Simulation summary

At the DFT (PBEsol) level, a single Ge adatom on Ir(100) (remark: the same calculation in r2SCAN+rVV10 missed its lab check on barriers) shows a hopping diffusion barrier in the easiest direction of 0.941 eV and a barrier for exchange with a surface atom of 1.609 eV.
According to r2SCAN+rVV10, Si/Al(110) (single adatom) (remark: this method missed its lab check on barriers) has a hopping diffusion barrier in the easiest direction of 0.814 eV, a hopping diffusion barrier in the second easiest direction of 1.009 eV and a barrier for exchange with a surface atom of 0.953 eV.
At the DFT (PBEsol) level, a single P adatom on bare AlN(10-10) (remark: the same calculation in r2SCAN+rVV10 missed its lab check on barriers) shows a hopping diffusion barrier in the easiest direction of 1.070 eV and a hopping diffusion barrier in the second easiest direction of 2.290 eV.
At the DFT (PBEsol) level, Cl/Rh(111) (single adatom) (remark: the same calculation in r2SCAN+rVV10 missed its lab check on barriers) shows a hopping diffusion barrier in the easiest direction of 0.201 eV.
At the r2SCAN+rVV10 level, a Ga monomer on bare RuAl(110) (remark: this method missed its lab check on barriers; the program warned about an electronic state; the slab's magnetism may be an artefact) shows a hopping diffusion barrier in the easiest direction of 0.627 eV and a hopping diffusion barrier in the second easiest direction of 0.910 eV.
At the RPBE level, a single Co adatom on Mo(110) with Mg in a quarter of its top layer (remark: not checked against measurements; functionals disagree on its spin; the added element's arrangement is assumed) shows a hopping diffusion barrier in the easiest direction of 1.128 eV.
At the RPBE level, a lone Cr adatom on the bare (001) facet of tetragonal W₂N (isotypic with β-Mo₂N) (remark: the same calculation in r2SCAN+rVV10 missed its lab check on barriers; the adatom is metastable, as it's lower once it enters or rearranges the surface; it may sink or react before it hops; the surface is metastable, as it has a lower form) shows a hopping diffusion barrier in the easiest direction of 0.585 eV.
According to RPBE, Ti/W(211) (single adatom) (remark: the same calculation in r2SCAN+rVV10 missed its lab check on barriers) has a hopping diffusion barrier in the easiest direction of 0.527 eV, a hopping diffusion barrier in the second easiest direction of 2.281 eV and a barrier for exchange with a surface atom of 2.048 eV.
According to r2SCAN+rVV10, a single Pd atom adsorbed on monolayer 1T-PtSe₂ (remark: this method missed its lab check on barriers) has a hopping diffusion barrier in the easiest direction of 0.194 eV.
At the r2SCAN+rVV10 in VASP level, a lone palladium adatom on monolayer WSe₂ (remark: this method missed its lab check on barriers) shows a hopping diffusion barrier in the easiest direction of 0.336 eV.
At the RPBE level, a single Mo adatom on Ti(0001) under 3% of biaxial compression (remark: not checked against measurements; probably depends on the cell's size; functionals disagree on its spin; the clean slab's structure differs between functionals) shows a hopping diffusion barrier in the easiest direction of 0.158 eV.
At the r2SCAN+rVV10 level, Na/Au(100) (single adatom) (remark: this method missed its lab check on barriers) shows a hopping diffusion barrier in the easiest direction of 0.195 eV and a barrier for exchange with a surface atom of 0.746 eV.
According to r2SCAN+rVV10, a single Ti adatom on Ru(0001) under 1.5% of biaxial tension (remark: not checked against measurements) has a hopping diffusion barrier in the easiest direction of 0.390 eV.
According to r2SCAN+rVV10, Y/Zn(0001) (single adatom) (remark: this method missed its lab check on barriers) has a hopping diffusion barrier in the easiest direction of 0.536 eV.
At the r2SCAN+rVV10 level, a lone germanium adatom on monolayer MoSe₂ (remark: this method missed its lab check on barriers; functionals disagree on its spin) shows a hopping diffusion barrier in the easiest direction of 0.214 eV.
At the HSE06//r2SCAN+rVV10 level, a single Pt atom adsorbed on monolayer 1T-SnS₂ (remark: the same calculation in r2SCAN+rVV10 missed its lab check on barriers) shows a hopping diffusion barrier in the easiest direction of 1.811 eV.
According to DFT (PBEsol), a single W adatom on 3% biaxially tensile-strained Ta(110) (remark: not checked against measurements) has a hopping diffusion barrier in the easiest direction of 0.936 eV.
According to rev-vdW-DF2, a single Au adatom on monolayer WS2 under 1.5% of biaxial tension (remark: the same calculation in r2SCAN+rVV10 missed its lab check on barriers) has a hopping diffusion barrier in the easiest direction of 0.062 eV.
According to DFT (PBEsol), a single Ga adatom on Pt(111) (remark: the same calculation in r2SCAN+rVV10 missed its lab check on barriers) has a hopping diffusion barrier in the easiest direction of 0.172 eV.
According to RPBE, a single Co atom adsorbed on a pseudomorphic Rh bilayer on Cu(111) (remark: not checked against measurements; probably depends on the cell's size; the added element's arrangement is assumed) has a hopping diffusion barrier in the easiest direction of 0.143 eV and a hopping diffusion barrier in the second easiest direction of 0.143 eV.